{"formula": "Sr2CoSi2O7", "sg": "P-421m", "xc": "DFT-r2SCAN", "crystallographic density Dx [g/cc]": 4.02, "ΔE vs. competing phases [meV/atom]": 7, "cohesive energy (E_coh) [eV/atom]": 6.05}
{"formula": "Ca3SnTe4 (calcium tin telluride)", "sg": "Cmmm", "xc": "DFT-HSE06", "computed Eg [eV]": 2.28}
{"formula": "Hf5ZrN5 (hafnium zirconium nitride)", "sg": "C2/m", "case": "Ru at infinite dilution", "xc": "DFT-r2SCAN", "E_sol(Ru) [eV]": 2.02, "solution enthalpy ΔH_sol of Ru at the solid solubility limit [eV]": 3.37, "Ru-induced volume change per dopant atom [Å^3]": -4.9}
{"formula": "CdInPS", "sg": "R3m", "xc": "a search for surface states (r²SCAN+rVV10)", "remark": "may differ on a face or cut of like energy", "computed extension of empty surface states into the gap from the conduction band edge [eV]": 0.00, "computed band gap narrowing due to occupied surface states [eV]": 0.06, "computed total in-gap energy width of surface states [eV]": 0.06}
{"formula": "Ni8GaAs2 (nickel gallium arsenide)", "sg": "Immm", "xc": "r²SCAN+rVV10", "ΔHf [eV/atom]": -0.23}
{"formula": "Rb4IrO4 (rubidium iridium oxide)", "sg": "C2/m", "xc": "DFT-r2SCAN", "crystallographic density Dx [g/cc]": 5.15, "ΔE vs. competing phases [meV/atom]": -85, "cohesive energy (E_coh) [eV/atom]": 3.73}
{"formula": "Nb3Te2 (niobium telluride)", "sg": "I4/mmm", "xc": "r²SCAN+rVV10", "ΔHf [eV/atom]": -0.41}
{"formula": "ordered InSe0.5S0.5", "sg": "R3m", "xc": "optB86b-vdW", "total magnetic moment per atom [Bohr magnetons per atom]": 0.00}